amorphous SiO$_{2}$ with a surface OH density of 4.1 nm⁻², band of the C-C stretch of CH3 bonded to C (mixed with the rock of CH3 bonded to C; the higher in wavenumber of 2 such; 2 modes per cell) at the reacting site after the step O-H* + O-Hf(NEtMe)3* → (O)2Hf(NEtMe)2* + HNEtMe (earlier: Hf(NEtMe)4 binds at O-H and loses NEtMe as HNEtMe), cell covering 1.5 square nanometres
functional: r2SCAN+rVV10
remark: one small patch, and a learned potential made the glass; the product may have lower forms
average length of the bonds undergoing the stretching vibration: 1.524 angstrom
axial component of the bond's Cartesian interatomic force constant: 17.7 eV/Å²
proportion of the band due to the named motion: 32 %